Ni4Pt5 (I4/mmm), (105) surface; r2SCAN+rVV10; surface energy: 2.41 J/m²
SrAg2 (Imma); r2SCAN+rVV10; weighted surface energy of the Wulff shape: 0.816 J/m²; area fraction of the dominant facet family in the Wulff shape: 41 %; flatness of the Wulff polyhedron: 1.15; elongation of the Wulff shape: 1.05; Wulff crystal sphericity: 0.94; formation energy at a particle size of 5 nm: -0.101 eV atom⁻¹
Cu2CdSnTe3S (Cm); r2SCAN+rVV10; formation energy from the elements: -0.29 eV atom⁻¹
In2V2O7 (C2/m), (31-1) surface; r2SCAN+U+rVV10; surface energy: 1.13 J/m²